DFT results

Formula; Space group; Functional; Minimum direct band gap (QSGW) [eV]; measured
K3TeF; Pm-3m; QSGW; 5.34; -
Al2SbAs; R3m; QSGW; 1.71; -
beta-SnSe; Cmcm; QSGW; 0.98; SnSe (orthorhombic, Pnma): smallest direct gap 1.2 eV (300 K)
LiMg2InO4; I4/mmm; QSGW; 7.28; -
Cs3Li2GeAs3; C2/m; QSGW; 2.23; -
Bi2TiTeO8; P-1; QSGW; 4.72; -
GaAlSe3; Cmc21; QSGW; 3.53; -
BeCHF2; P-3m1; QSGW; 7.32; -
orthorhombic perovskite scandium aluminate; -; QSGW; 9.20; -
Ca2TeS; R-3m; QSGW; 4.44; -
CsMg4Sb3; P4/mmm; QSGW; 2.34; -
chalcopyrite AgAlS2; I-42d; QSGW; 4.15; band gap 3.13 eV (chalcopyrite)
Zn2SnSiAs4; I-4; QSGW; 1.64; -
MgCdAs4; F222; QSGW; 1.79; -
Hg2Zn2TeSe3; C2; QSGW; 1.30; -